CrCoPt6 in Fm-3m by r2SCAN meta-GGA → mass per unit volume 18.15 g/cm3, E$_{hull}$ (compound itself excluded from the hull) 1 meV per atom, cohesive energy 5.52 eV atom⁻¹, total density of states (TDOS) at E$_{F}$ 1.09 per eV per atom
CuFe$_{6}$Cr$_{2}$Te$_{6}$ in P$\bar{1}$, No. 2 by r2SCAN meta-GGA → mass per unit volume 6.85 g/cm3, E$_{hull}$ (compound itself excluded from the hull) 153 meV per atom, cohesive energy 3.57 eV atom⁻¹, total density of states (TDOS) at E$_{F}$ 0.31 per eV per atom
KCa$_{2}$Mo$_{2}$O$_{8}$(OH)·H$_{2}$O in Cm, No. 8 by r2SCAN meta-GGA → mass per unit volume 3.09 g/cm3, E$_{hull}$ (compound itself excluded from the hull) 14 meV per atom, cohesive energy 5.13 eV atom⁻¹
Hg$_{2}$Nb$_{9}$N$_{8}$ in R3m, No. 160 by r2SCAN meta-GGA → mass per unit volume 9.61 g/cm3, E$_{hull}$ (compound itself excluded from the hull) 91 meV per atom, cohesive energy 6.16 eV atom⁻¹, total density of states (TDOS) at E$_{F}$ 0.23 per eV per atom
Ba$_{2}$ScZrSn$_{2}$ in P$\bar{4}$m2, No. 115 by r2SCAN+rVV10 → mass per unit volume 5.35 g/cm3, E$_{hull}$ (compound itself excluded from the hull) 102 meV per atom, cohesive energy 4.22 eV atom⁻¹, total density of states (TDOS) at E$_{F}$ 0.42 per eV per atom
Hf$_{3}$Os$_{2}$GaBi in I4/mmm, No. 139 by r2SCAN meta-GGA → mass per unit volume 14.32 g/cm3, cohesive energy 6.31 eV atom⁻¹, total density of states (TDOS) at E$_{F}$ 0.288 per eV per atom
CsMnSe$_{2}$ in P6$_{2}$22, No. 180 by r2SCAN+rVV10 → mass per unit volume 4.44 g/cm3, E$_{hull}$ (compound itself excluded from the hull) 88 meV per atom, cohesive energy 3.46 eV atom⁻¹
ThNi$_{3}$ in Immm, No. 71 by r2SCAN+rVV10 → mass per unit volume 11.13 g/cm3, E$_{hull}$ (compound itself excluded from the hull) 47 meV per atom, cohesive energy 5.60 eV atom⁻¹, total density of states (TDOS) at E$_{F}$ 0.88 per eV per atom
TlIn$_{15}$Sn$_{16}$O$_{56}$ in R$\bar{3}$m, No. 166 by r2SCAN meta-GGA → mass per unit volume 7.29 g/cm3, E$_{hull}$ (compound itself excluded from the hull) 97 meV per atom, cohesive energy 4.57 eV atom⁻¹
Pb$_{3}$NdAlTi$_{3}$O$_{12}$ in R3c, No. 161 by r2SCAN meta-GGA → mass per unit volume 7.92 g/cm3, E$_{hull}$ (compound itself excluded from the hull) 43 meV per atom
Li$_{6}$CdTe$_{4}$ in Fd$\bar{3}$m, No. 227 by r2SCAN+rVV10 → mass per unit volume 3.86 g/cm3, E$_{hull}$ (compound itself excluded from the hull) 108 meV per atom, cohesive energy 2.86 eV atom⁻¹, total density of states (TDOS) at E$_{F}$ 0.09 per eV per atom
Sc4Hf3N8 in I4/mmm by r2SCAN meta-GGA → mass per unit volume 7.55 g/cm3, E$_{hull}$ (compound itself excluded from the hull) 115 meV per atom, cohesive energy 6.83 eV atom⁻¹, total density of states (TDOS) at E$_{F}$ 0.05 per eV per atom
CuMgZn$_{8}$S$_{9}$I in Pmc2$_{1}$, No. 26 by r2SCAN+rVV10 → mass per unit volume 4.13 g/cm3, cohesive energy 3.34 eV atom⁻¹
BaBeO$_{2}$ in R$\bar{3}$c, No. 167 by r2SCAN meta-GGA → mass per unit volume 4.85 g/cm3, E$_{hull}$ (compound itself excluded from the hull) 14 meV per atom, cohesive energy 5.78 eV atom⁻¹
Y$_{2}$NiN in Cmcm, No. 63 by r2SCAN meta-GGA → mass per unit volume 6.05 g/cm3, E$_{hull}$ (compound itself excluded from the hull) 77 meV per atom, cohesive energy 5.51 eV atom⁻¹, total density of states (TDOS) at E$_{F}$ 0.46 per eV per atom
NaC6Sb3 in P-3m1 by r2SCAN meta-GGA → mass per unit volume 4.37 g/cm3, E$_{hull}$ (compound itself excluded from the hull) 59 meV per atom, total density of states (TDOS) at E$_{F}$ 0.33 per eV per atom
CsHf$_{24}$Sb$_{20}$Te$_{8}$ in P$\bar{6}$m2, No. 187 by r2SCAN+rVV10 → mass per unit volume 8.59 g/cm3, E$_{hull}$ (compound itself excluded from the hull) 42 meV per atom, cohesive energy 5.18 eV atom⁻¹, total density of states (TDOS) at E$_{F}$ 0.44 per eV per atom
Sc₃ZrC₂NHF in R3m by r2SCAN meta-GGA → mass per unit volume 4.41 g/cm3, cohesive energy 6.15 eV atom⁻¹, total density of states (TDOS) at E$_{F}$ 0.045 per eV per atom
Cu$_{4}$Pd$_{12}$S$_{7}$ in I$\bar{4}$3m, No. 217 by r2SCAN meta-GGA → mass per unit volume 8.33 g/cm3, cohesive energy 4.04 eV atom⁻¹, total density of states (TDOS) at E$_{F}$ 0.289 per eV per atom
YBiO$_{3}$ in R3c, No. 161 by r2SCAN meta-GGA → mass per unit volume 7.23 g/cm3, E$_{hull}$ (compound itself excluded from the hull) 65 meV per atom, cohesive energy 5.52 eV atom⁻¹
Y2C in R-3m by DFT-LDA → mass per unit volume 4.85 g/cm3, E$_{hull}$ (compound itself excluded from the hull) -56 meV per atom, total density of states (TDOS) at E$_{F}$ 1.05 per eV per atom
Li2Ca11Mg21Pd2O36 in Cm by PBE0 → mass per unit volume 3.79 g/cm3, E$_{hull}$ (compound itself excluded from the hull) 95 meV per atom
Ag2MgSiSe3S in Cm by r2SCAN meta-GGA → mass per unit volume 4.61 g/cm3, E$_{hull}$ (compound itself excluded from the hull) 53 meV per atom, cohesive energy 3.47 eV atom⁻¹
KNbTeO6 in Ima2 by DFT (PBEsol) → mass per unit volume 4.30 g/cm3, E$_{hull}$ (compound itself excluded from the hull) -46 meV per atom
211 MAX phase Zr$_{2}$AlC by r2SCAN meta-GGA → mass per unit volume 5.29 g/cm3, E$_{hull}$ (compound itself excluded from the hull) 47 meV per atom, cohesive energy 6.39 eV atom⁻¹, total density of states (TDOS) at E$_{F}$ 0.29 per eV per atom [experiment: density 5.3 g/cm³ (theoretical density from lattice parameters)]
ordered Ba$_{0.5}$Sr$_{0.5}$Ca$_{2}$Ru$_{4}$Si$_{4}$ in P4/mmm, No. 123 by r2SCAN meta-GGA → mass per unit volume 5.45 g/cm3, E$_{hull}$ (compound itself excluded from the hull) 21 meV per atom, cohesive energy 5.25 eV atom⁻¹, total density of states (TDOS) at E$_{F}$ 0.41 per eV per atom
CdHfN$_{2}$ in R$\bar{3}$m, No. 166 by r2SCAN+rVV10 → mass per unit volume 10.55 g/cm3, cohesive energy 5.44 eV atom⁻¹
BaTi$_{8}$NbGa$_{26}$AlO$_{5}$ in Amm2, No. 38 by r2SCAN meta-GGA → mass per unit volume 6.57 g/cm3, E$_{hull}$ (compound itself excluded from the hull) 109 meV per atom, cohesive energy 4.12 eV atom⁻¹, total density of states (TDOS) at E$_{F}$ 0.25 per eV per atom
Lu$_{2}$Ni$_{2}$In in Cmmm, No. 65 by r2SCAN meta-GGA → mass per unit volume 10.16 g/cm3, E$_{hull}$ (compound itself excluded from the hull) -28 meV per atom, cohesive energy 4.63 eV atom⁻¹, total density of states (TDOS) at E$_{F}$ 0.48 per eV per atom
Th$_{8}$Zn$_{5}$Ga$_{3}$Si$_{10}$ in P3m1, No. 156 by r2SCAN meta-GGA → mass per unit volume 8.16 g/cm3, E$_{hull}$ (compound itself excluded from the hull) 42 meV per atom, cohesive energy 4.83 eV atom⁻¹, total density of states (TDOS) at E$_{F}$ 0.47 per eV per atom
Ni$_{2}$PdGe$_{3}$ in Cmmm, No. 65 by r2SCAN meta-GGA → mass per unit volume 8.14 g/cm3, cohesive energy 4.37 eV atom⁻¹, total density of states (TDOS) at E$_{F}$ 0.317 per eV per atom
Li$_{3}$Pr$_{4}$CuMo$_{8}$O$_{32}$ in C2, No. 5 by r2SCANh → mass per unit volume 5.20 g/cm3, E$_{hull}$ (compound itself excluded from the hull) 38 meV per atom